DFT results

Task: estimate the PBEsol result for Sr₂PI [P3̄m1, no. 164].
Answer: average electron effective mass 0.61 m_0

Task: estimate the PBEsol+SOC result for MgSnTe₂ [P3m1, no. 156] (remark: doubtful).
Answer: average electron effective mass 0.30 m_0

Q: What does LDA give for Ca₂CdSO₆ [R3̄, no. 148]?
A: The average electron effective mass is 0.53 m_0.

Task: estimate the PBEsol result for Ca₃SnTe₄ [Pm3̄m, no. 221].
Answer: average electron effective mass 0.09 m_0

Task: estimate the r²SCAN+D3(BJ) result for MgCdZnO₃ [Cm, no. 8].
Answer: average electron effective mass 0.23 m_0

Task: estimate the PBEsol result for InGa2AlSb4 [I-4] (remark: doubtful: the gap is so narrow that the bands may be inverted).
Answer: average electron effective mass 0.02 m_0

Task: estimate the OFR2 result for Ca2Cd2AsS2Cl [Imm2].
Answer: average electron effective mass 0.19 m_0

Task: estimate the M11-L result for Na2SiSeO6 [R3].
Answer: average electron effective mass 0.60 m_0